DFT results

Formula	Space group	Method	Result
triclinic C5H8N12O5	P-1	r2SCAN+rVV10	electron DOS effective mass 14 m₀; effective density of states in the conduction band at 300 K 1.4e+21 per cm³; energy offset of the second conduction band from the first 0.00 eV; hole DOS effective mass 15 m₀; 300 K effective density of valence-band states NV 1.4e+21 per cm³; splitting of the top two valence bands 0.11 eV
tetragonal BiGe3Pt4Sr2	P-4m2	r2SCAN meta-GGA	reflectivity for light of wavelength 450 nm 46 %; reflectivity for light of wavelength 550 nm 55 %; reflectivity for light of wavelength 633 nm 58 %; reflectivity for light of wavelength 650 nm 59 %
orthorhombic CuGaOSc4	Cmcm	r2SCAN meta-GGA	NN Sc–O separation 2.15 Å; NN Sc–Cu separation 2.52 Å; NN Sc–Ga separation 2.67 Å
WIr	P4/mmm	r2SCAN meta-GGA	density of states at the Fermi energy 0.40 per eV per atom
orthorhombic Bi2Ge2La5	Cmce	r2SCAN+rVV10	mean Bader basin volume V_Bader of La 25.6 Å3; mean Bader basin volume V_Bader of Ge 34.1 Å3; mean Bader basin volume V_Bader of Bi 46.3 Å3
Y3Pd4Ge4	Immm	r2SCAN meta-GGA	ε2 at 0.5 eV excluding the intraband (Drude) term 63; ε2 at 0.75 eV excluding the intraband (Drude) term 45; ε2 at 1 eV excluding the intraband (Drude) term 28; ε2 at 1.25 eV excluding the intraband (Drude) term 19; ε2 at 1.5 eV excluding the intraband (Drude) term 13; ε2 at 2 eV excluding the intraband (Drude) term 9.4
trigonal AlIn3Sr2	P3m1	r2SCAN meta-GGA	ΔHf -0.53 eV/atom
CsCl-type argentous fluoride	-	r2SCAN meta-GGA	ε1 at 633 nm 4.9; imaginary part of the dielectric function at 633 nm 1.3
tetragonal MgNb2Pd9	P4/mmm	r2SCAN meta-GGA	CIELAB lightness L* 84; redness (a*) -1; b* coordinate in CIELAB colour space 4; chroma (C*ab) 4
rhombohedral cerium oxide fluoride	-	r2SCAN+U	hole effective mass in the ab plane 16 m₀
tetragonal BaBiGeIr	P4/nmm	r2SCAN+rVV10	ε2 at 3 eV excluding the intraband (Drude) term 7.6; ε2 at 5 eV excluding the intraband (Drude) term 6.6
monoclinic CsNpO6Pu	C2/m	r2SCAN shifted to the HSE06 gap	calculated E_onset − Eg 0.27 eV; direct absorption onset at α = 10 μm⁻¹ 3.28 eV; direct optical absorption coefficient α at λ = 589 nm 0.00 per μm; theoretical maximum power conversion efficiency of a 0.5 μm thick solar cell from direct absorption 9.5 %